Relaxed structures from a DFT study of a 4-layer stack of GaS in AbbA BccB CbbC BccB stacking; sites lettered from the bottom, anions in capitals

They can include metastable forms, forms that only their symmetry keeps from distorting, and reference structures, such as a clean host or a free molecule. Many lattices were held, and may come from another functional.

A free-standing sheet (8 Ga and 8 S atoms), relaxed in r2SCAN+rVV10:
16
Lattice="3.0972 -1.7882 0 3.0972 1.7882 0 0 0 42" pbc="T T F"
S 0 0 7.033
Ga 2.065 0 8.11
Ga 2.065 0 10.547
S 0 0 11.623
S 2.065 0 14.806
Ga 4.13 0 15.881
Ga 4.13 0 18.318
S 2.065 0 19.393
S 4.13 0 22.594
Ga 2.065 0 23.67
Ga 2.065 0 26.107
S 4.13 0 27.182
S 2.065 0 30.389
Ga 4.13 0 31.465
Ga 4.13 0 33.902
S 2.065 0 34.979

A free-standing sheet (8 Ga and 8 S atoms), relaxed in rev-vdW-DF2:
16
Lattice="3.1181 -1.8002 0 3.1181 1.8002 0 0 0 43" pbc="T T F"
S 0 0 7.508
Ga 2.079 0 8.601
Ga 2.079 0 11.054
S 0 0 12.148
S 2.079 0 15.272
Ga 4.157 0 16.365
Ga 4.157 0 18.819
S 2.079 0 19.912
S 4.157 0 23.068
Ga 2.079 0 24.162
Ga 2.079 0 26.615
S 4.157 0 27.709
S 2.079 0 30.871
Ga 4.157 0 31.965
Ga 4.157 0 34.419
S 2.079 0 35.512

A free-standing sheet (8 Ga and 8 S atoms), relaxed in optB86b-vdW:
16
Lattice="3.1107 -1.796 0 3.1107 1.796 0 0 0 43" pbc="T T F"
S 0 0 7.508
Ga 2.074 0 8.604
Ga 2.074 0 11.053
S 0 0 12.149
S 2.074 0 15.272
Ga 4.148 0 16.368
Ga 4.148 0 18.817
S 2.074 0 19.913
S 4.148 0 23.067
Ga 2.074 0 24.163
Ga 2.074 0 26.613
S 4.148 0 27.709
S 2.074 0 30.87
Ga 4.148 0 31.966
Ga 4.148 0 34.416
S 2.074 0 35.512

A free-standing sheet (8 Ga and 8 S atoms), relaxed in LDA:
16
Lattice="3.059 -1.7661 0 3.059 1.7661 0 0 0 42" pbc="T T F"
S 0 0 7.293
Ga 2.039 0 8.376
Ga 2.039 0 10.786
S 0 0 11.869
S 2.039 0 14.883
Ga 4.079 0 15.967
Ga 4.079 0 18.377
S 2.039 0 19.461
S 4.079 0 22.517
Ga 2.039 0 23.601
Ga 2.039 0 26.011
S 4.079 0 27.095
S 2.039 0 30.153
Ga 4.079 0 31.236
Ga 4.079 0 33.646
S 2.039 0 34.729
